formula; space group; system; functional; remark; result
intermetallic TiAg2Al; Fm-3m, no. 225; -; PBEsol+DMFT; -; "largest long-lived d-shell local moment in the paramagnetic state 0.288 μ_B; largest instantaneous d-shell magnetic moment 1.716 μ_B; mass enhancement m*/m 1.265"
rubidium manganese mercury chloride (Rb2MnHgCl6); Fm-3m, no. 225; (100) surface plane, film thickness 10.8 Å; PBEsol+DMFT; not the ground state; "largest long-lived d-shell local moment in the paramagnetic state 4.830 μ_B; largest instantaneous d-shell magnetic moment 4.847 μ_B"
C38-type AlGeMn; -; Ni substitutional on Ge, x_Ni = 12.5%; PBEsol+DMFT; -; "largest long-lived d-shell local moment in the paramagnetic state 2.061 μ_B; largest instantaneous d-shell magnetic moment 2.644 μ_B"
GdNi4Ge; Cmmm; -; PBEsol+DMFT; -; "largest long-lived d-shell local moment in the paramagnetic state 0.070 μ_B; largest instantaneous d-shell magnetic moment 1.011 μ_B; mass enhancement m*/m 1.335"
ordered FeSi0.875Ge0.125; R3, no. 146; -; PBEsol+DMFT; -; "largest long-lived d-shell local moment in the paramagnetic state 0.338 μ_B; largest instantaneous d-shell magnetic moment 1.640 μ_B"
copper lead fluoride (CuPbF6); P-1, no. 2; neutral Pb-on-Cu antisite, supercell size: 32 atoms; PBEsol+DMFT; -; "largest long-lived d-shell local moment in the paramagnetic state 0.955 μ_B; largest instantaneous d-shell magnetic moment 0.987 μ_B"
intermetallic RuIrCo; I4mm, no. 107; In substitutional on Ru, on 1 of 9 sublattice sites; PBEsol+DMFT; -; "largest long-lived d-shell local moment in the paramagnetic state 0.626 μ_B; largest instantaneous d-shell magnetic moment 1.625 μ_B"
intermetallic TiV2; -; (110)-cut slab, ~9 Å thick, outermost Ti replaced by Hf; PBEsol+DMFT; -; "largest long-lived d-shell local moment in the paramagnetic state 0.409 μ_B; largest instantaneous d-shell magnetic moment 1.988 μ_B; mass enhancement m*/m 1.291"
lanthanum copper manganese phosphide (La2Cu9Mn3P7); P-6, no. 174; As substitutional on P (next to 3 Cu and 6 Mn), on 1 of 14 sublattice sites; PBEsol+DMFT; not the ground state; "largest long-lived d-shell local moment in the paramagnetic state 3.714 μ_B; largest instantaneous d-shell magnetic moment 3.826 μ_B"
TiNb3S6; P6322; Pb substituting for Ti, 1 in 4; PBEsol+DMFT; -; "largest long-lived d-shell local moment in the paramagnetic state 0.940 μ_B; largest instantaneous d-shell magnetic moment 1.664 μ_B"
AlAsC2Mn4; P-6m2, no. 187; P substitutional on As, on 1 of 4 sublattice sites; PBEsol+DMFT; -; "largest long-lived d-shell local moment in the paramagnetic state 1.553 μ_B; largest instantaneous d-shell magnetic moment 2.388 μ_B"
intermetallic PtNiCu2; P4/mmm, no. 123; -; PBEsol+DMFT; -; "largest long-lived d-shell local moment in the paramagnetic state 0.476 μ_B; largest instantaneous d-shell magnetic moment 1.030 μ_B"
intermetallic FeCoAl2(110); Fm-3m, no. 225; film thickness 6.0 Å; PBEsol+DMFT; -; "largest long-lived d-shell local moment in the paramagnetic state 1.322 μ_B; largest instantaneous d-shell magnetic moment 2.035 μ_B; mass enhancement m*/m 2.219"
calcium manganese iodide (CaMn2I6); P-31m, no. 162; -; PBEsol+DMFT; -; "largest long-lived d-shell local moment in the paramagnetic state 4.871 μ_B; largest instantaneous d-shell magnetic moment 4.884 μ_B"
Heusler Co2MnGa; Fm-3m; Ru substituting for Ga, 1 in 8; PBEsol+DMFT; -; "largest long-lived d-shell local moment in the paramagnetic state 3.326 μ_B; largest instantaneous d-shell magnetic moment 3.530 μ_B"
K2AgCuF6; I4/mmm; -; PBEsol+DMFT; -; "largest long-lived d-shell local moment in the paramagnetic state 0.674 μ_B; largest instantaneous d-shell magnetic moment 0.990 μ_B"